Compound  Space group  Case  Functional  Remark  Substitution energy E_sub [eV]
MgPt₅Ga intermetallic  P4/mmm  substitutional indium on the gallium site, 1 in 4  AM05  doubtful: it includes the strain energy of another functional's geometry  1.08
TiFeIrGa intermetallic  F4̄3m  substitutional platinum on the iridium site, 1 in 8  DFT-LDA  doubtful: it includes the strain energy of another functional's geometry  0.46
NiAs-type ScTe  -  substitutional titanium on the scandium site, 1 in 18  PET-OMat-S (machine-learned potential)  -  1.25
CdI2-type TiTe₂  -  substitutional bismuth on the tellurium site, 1 in 18  rev-vdW-DF2  -  1.19
Sc₄Ru₂GaSn intermetallic  R3̄m  substitutional arsenic on the tin site, 1 in 4  HSE06 hybrid DFT  -  -0.65
MoSi2-type Au₂Al  -  substitutional silver on the aluminum site, 1 in 9  HSE06 hybrid DFT  -  1.11
CuInSi2O6  R3  Ag substituting for Cu, 1 in 4  DFT (PBEsol)  -  0.72
MgCu₂SiS₂Se₂  C2  substitutional arsenic on the sulfur site, 1 in 8  AM05  doubtful: it includes the strain energy of another functional's geometry  1.74
15R-ZnS  R3m  substitutional silver on the zinc site (site 4 of 5), 1 in 15  HSE06 hybrid DFT  doubtful: it includes the strain energy of another functional's geometry  2.97
γ-Ti3O5  C2/c  Cd substituting for Ti (site 1 of 2), 1 in 12  DFT (PBEsol)  -  3.87
indium gallium aluminum arsenide (In₂Ga₃AlAs₆)  P4̄m2  substitutional tin on the gallium site (site 2 of 2), 1 in 6  DFT (PBEsol)  -  1.10
FeCo₃Ni intermetallic  R3m  substitutional manganese on the iron site, 1 in 7  DFT (PBEsol)  doubtful  -0.14